DFT results

crystal; space group; system; method; cell volume per atom [Å^3/atom]
CdIn4Sb4S; R3m; -; r2SCAN+D3(BJ)+SOC; 32.8
Zr2Mg; C2/m, no. 12; -; PET-OMAD-S (machine-learned potential); 22.4
CaPAs; P2_1/m, no. 11; -; r2SCAN; 21.9
Sc4Bi3SbSe4; I4mm; -; N12; 23.8
TaRhSn; F-43m; -; r2SCAN; 19.5
KMgAsCl6; P312; -; PBEsol; 27.7
RhMo2V3; P4/mmm, no. 123; -; rev-vdW-DF2; 14.1
Ta2AlSn3; Fmm2; -; HSE06; 22.0
MgLiTeI; P3m1, no. 156; -; PBEsol; 29.8
strontium telluride; P6_3/mmc, no. 194; at 3 GPa; LDA; 33.0
Cd3SSe2; Cm, no. 8; -; PBEsol; 26.9
Al3InSb4; P3m1, no. 156; (11-20) biaxial strain, ε = +2%; r2SCAN; 31.7